PBEsol on HSE06 geometries predicts that Cr on Hf's site in monoclinic HfO2 (P21/c) (charge 0, spin 1, about C1 symmetry, nucleus: Hf with 7 O at 2.03 to 2.24 Å, 3.09 Å from the atom with the most spin) (remark: hardly checked against measurements for such a metal; the isotropic part lacks core polarization) has a ¹⁷⁷Hf isotropic hyperfine parameter a_iso of 17.6 MHz and a dipolar ¹⁷⁷Hf hyperfine coupling constant T (A∥ = a_iso + 2T) of 0.83 MHz.